DFT results

When the gas-phase abstraction SiH2I2 + CH3 → SiHI2 + CH4 is calculated with ωB97X-D3(BJ), the change in entropy from reactants to products at 298 K and 1 bar is 0.1 J/(mol K) and the change in zero-point energy on reaction is 15.6 kJ/mol. When tetrakis(ethylmethylamido)hafnium adsorbed on a full inhibitor layer of butanethiol (bound by BuSH + OH* → C4H9S* + H2O; 3.3 per nm²) on amorphous HfO2 with 6.7 OH per nm² (1.19 nm² cell) is calculated with transition-state theory on optB88-vdW//r2SCAN+rVV10 (remark: not checked against measurements; one patch of a glass that a learned potential made; with estimated vibrations), the decadic logarithm of the molecular desorption rate constant in s⁻¹ at 150 °C is 7.6, the decadic logarithm of the molecular desorption rate constant in s⁻¹ at 250 °C is 10.1 and the decadic logarithm of the molecular desorption rate constant in s⁻¹ at 350 °C is 11.7. We ran optB88-vdW//rev-vdW-DF2 on the reaction Ru(PhEt)(chd)* → Ru(cyclo[C(CHCH3)CHCHCHCHCH])(chd)* + H* on Ru(0001) precovered with 7.5 O per nm² (1.59 nm² cell, PhEt: ethylbenzene, chd: 1,3-cyclohexadiene) (remark: the same calculation in rev-vdW-DF2 missed its lab check on clean surfaces' barriers; any barrier to entering the layer is left out) and found that its apparent activation barrier, referenced to the gas-phase reactant is -1.05 eV. We ran DFT-r2SCAN on the point defect Vac$_{Ge}$ in rutile germanium dioxide (global-minimum configuration found for each charge state) (remark: the same atoms are lower as another defect; a doubtful state; not checked against measurements) and found that its Ω$_{rel}$ at q = 0 is 8.8 Å³. We ran ωB97M-V//ωB97X-D3(BJ) on the gas-phase dissociative ionization e⁻ + InF3(py) → InF2(py)⁺ + F + 2 e⁻ (py: pyridine) (remark: not checked against measurements) and found that its thermochemical threshold at 0 K is 11.68 eV. We ran PBE0-D3(BJ)//ωB97X-D3(BJ) on the exchange reaction WOCl$_4$(g) + AlH(CH$_3$)$_2$(g) → WH(O)Cl$_3$(g) + Al(CH$_3$)$_2$Cl(g) (remark: not checked against measurements; one step's saddle wasn't found in DFT) and found that its singlet TS enthalpy at 298 K with respect to the isolated reactants (step 2 of 2) is -97.7 kJ/mol. We ran DFT-r2SCAN on a Ga atom (bonded to 4 O; 3.25 Å from the defect) at an O vacancy holding two H (charge 0; as two H on metals; the missing O was bonded to 3 Ga; nearest metals Ga at 2.0 Å, Ga at 2.0 Å, Ga at 2.5 Å, Ga at 3.2 Å and Ga at 3.6 Å) in amorphous In-Ga-O with In:Ga = 1:5 (remark: not checked against measurements; a learned potential made the glass; with the core hole its sign may differ) and found that its Ga 1s BE shift (initial state only) vs. mean Ga BE of the defect-free film is 0.18 eV and its initial-state contribution to the Ga 1s binding energy shift, referenced to the same atom with no defect present is -0.03 eV. When the gas-phase reaction Ti(NHMe)4 → TiH(NHMe)3 + HN=CH2 is calculated with ωB97M(2)//PBE0-D3(BJ) (remark: not checked against measurements), the heat of reaction at 298 K (ΔH, negative if exothermic) is 202.3 kJ/mol.